Calculated properties

NaCuS (Cmcm) by PBEsol -> mass per unit volume 3.735 g/cm^3, ⟨d_NN⟩ 2.496 Å, lattice parameter along the a axis 3.872 Å, unit-cell edge length b 6.705 Å, unit-cell edge length c 8.123 Å, mean Na-site bond distance (CN = 2) 3.018 Å
cubic MgFeIrSn (F-43m) by PBEsol+DMFT -> largest persistent d-electron local moment in the paramagnet 1.367 Bohr magnetons, largest instantaneous d-electron local moment 2.068 Bohr magnetons, mass enhancement factor 2.362
orthorhombic Al2TiN3 (Cmmm), fixed Sc2TiN3 cell by r²SCAN-L -> electronic density of states near the Fermi level (within about 0.4 eV) 0.283 states/eV per atom
rhombohedral NaSbSeTe (R3m) by PBEsol (remark: doubtful) -> direction-averaged hole mass m_h (harmonic mean) 0.476 m_0
rhombohedral Mo2SnSi (R3m) by r2SCAN -> electronic density of states near the Fermi level (within about 0.2 eV) 0.737 states/eV per atom, mean Fermi speed 3.560 10⁵ m/s
monoclinic RuRhFe2P4 (Pm) by r2SCAN -> mean Rh-site bond distance (CN = 6) 2.431 Å
W3MoCu2Al10 (P4/mmm) by MVS -> electronic density of states near the Fermi level (within about 0.4 eV) 0.109 states/eV per atom
antiperovskite Ba3SnO, +1.5% (001) biaxial strain by PET-MAD-S 1.6 (machine-learned potential) -> elastic strain energy 3.613 meV atom⁻¹, mean in-plane normal stress in the tension-positive convention 1.164 GPa
trigonal PtAuPb2 (P-3m1) by PET-OMAD-S (machine-learned potential) -> average volume per atom 23.4 Å³/atom
CsCuIrCl6 (P312) by SevenNet-l3i5+D3(BJ) (machine-learned potential) -> average volume per atom 28.5 Å³/atom
monoclinic SnPtS4 (P2/m) by HSE06 -> calculated VBM–CBM gap 1.77 eV
tetragonal Mn2Co2Pd2GaAl (P-4m2) by r²SCAN+rVV10 -> magnetic moment 1.27 μ_B/atom
Sr2Fe2OSe2F2 (I4/mmm), spins ferromagnetic by HSE06 -> maximum local spin moment 3.578 Bohr magnetons
double perovskite LiLa2TaO6, applied [100]–[010] shear of +3.6% by HSE06 -> calculated VBM–CBM gap 5.63 eV
cubic Cr3Ge (Pm-3n), -3% (111) biaxial strain by r2SCAN -> lattice parameter along the a axis 4.486 Å, mass per unit volume 8.428 g/cm^3, ⟨d_NN⟩ 2.302 Å, shortest Ge nearest-neighbour distance 2.477 Å, maximum first-shell bond length around germanium 2.538 Å, out-of-plane strain ε_⊥ for the (111) orientation 2.389 %; vs expt.: unstrained Cr3Ge (cubic, Pm-3n): density = 7.68 g/cm³ (theoretical); unstrained Cr3Ge (β-W type, Pm-3n): a = 4.614 Å
C5H10N10S2 (P-1) by r²SCAN+D3(BJ) (remark: doubtful: two programs disagree under rVV10) -> unit-cell edge length b 8.291 Å